First-principles data

At the r²SCAN+SOC level, the (010) Pb5S2Se3 surface (Immm, orthorhombic) (12.1 Å thin film) shows a surface energy of 0.16 J/m2.

At the BEEF-vdW level, the (100) surface of Ba2Au2Sn (Immm) (9.5 Å film) (remark: doubtful: it includes the strain energy of another functional's geometry) shows a surface energy of 0.56 J/m2.

According to r²SCAN, the (010) surface of TlGaO2 (Ima2) (4.0 Å film) has a surface energy of 0.86 J/m2.

According to optB88-vdW, the (110) Cu2HfSe2Te surface (C2/m, monoclinic) (11.5 Å thin film) (remark: doubtful: it includes the strain energy of another functional's geometry) has a surface energy of 0.64 J/m2.

According to HSE, the (11-20) CsScS2 surface (P63/mmc, hexagonal) (5.7 Å thin film) has a surface energy of 0.47 J/m2.

According to HSE, the (100) SrMg2InGe surface (I4mm, tetragonal) (4.5 Å thin film) (remark: doubtful: it includes the strain energy of another functional's geometry) has a surface energy of 0.80 J/m2.

At the GAM level, the (10-10) MgYPd surface (P-62m, hexagonal) (6.4 Å thin film) (remark: doubtful: it includes the strain energy of another functional's geometry) shows a surface energy of 1.35 J/m2.

At the PET-MAD-S 1.6 (machine-learned potential) level, the (001) rubidium tetrabromoaurate surface (P21/c, monoclinic) (13.1 Å thin film) shows a surface energy of 0.11 J/m2.

At the r²SCAN level, the (100) V10Co surface (C2/m, monoclinic) (10.4 Å thin film) shows a surface energy of 3.05 J/m2.

According to PET-OMat-S (machine-learned potential), the (010) YIrSi surface (Pnma, orthorhombic) (4.2 Å thin film) has a surface energy of 1.33 J/m2.

According to r²SCAN, the (010) surface of Zr2PtGe (P21/m) (3.9 Å film) has a surface energy of 1.85 J/m2.

According to GGA-PBEsol, the (110) MgZn2O3 surface (C2221, orthorhombic) (8.6 Å thin film) has a surface energy of 1.76 J/m2.

At the mBEEF level, the (100) MoPtNi2 surface (I4/mmm, tetragonal) (3.7 Å thin film) (remark: doubtful: it includes the strain energy of another functional's geometry) shows a surface energy of 2.56 J/m2.

According to r²SCAN, the (111) L12 TiRh3 surface (13.2 Å thin film) has a surface energy of 2.32 J/m2.

At the PET-OMat-S (machine-learned potential) level, the (100) MnFeGe surface (Pnma, orthorhombic) (12.8 Å thin film) shows a surface energy of 1.92 J/m2.

At the GGA-PBEsol level, the (10-10) surface of MgZn5Se4Te2 (P31m) (12.4 Å film) shows a surface energy of 0.31 J/m2.

According to r²SCAN+rVV10, the (100) Zn5S2SeTe2 surface (I-4m2, tetragonal) (4.0 Å thin film) has a surface energy of 0.43 J/m2.

At the LDA level, the (110) surface of TiCo3Al2 (P4/mmm) (4.1 Å film) (remark: doubtful: it includes the strain energy of another functional's geometry) shows a surface energy of 2.52 J/m2.

According to GGA-PBEsol, the (001) BaMgAg surface (Pnma, orthorhombic) (13.5 Å thin film) has a surface energy of 0.61 J/m2.

At the LDA level, the (110) CaLaZnIn surface (F-43m, cubic) (8.0 Å thin film) (remark: doubtful: it includes the strain energy of another functional's geometry) shows a surface energy of 0.86 J/m2.

According to GGA-PBEsol, the (100) Mg6CuZn surface (I4/mmm, tetragonal) (11.0 Å thin film) has a surface energy of 0.85 J/m2.

According to bond-order (force field), the (100) zinc telluride surface (P42/mnm, tetragonal) (18.5 Å thin film) has a surface energy of 0.47 J/m2. Measurements on ZnTe (F-43m) find a surface energy of 0.56 J/m² ((110) face, fracture energy, fracture experiments).

At the SG4 level, the (101) Y2ScCu3 surface (P4/mmm, tetragonal) (12.7 Å thin film) (remark: doubtful: it includes the strain energy of another functional's geometry) shows a surface energy of 1.61 J/m2.

At the HSE level, the (111) surface of Hf2Ru6C (Fm-3m) (4.6 Å film) (remark: doubtful: it includes the strain energy of another functional's geometry) shows a surface energy of 2.75 J/m2.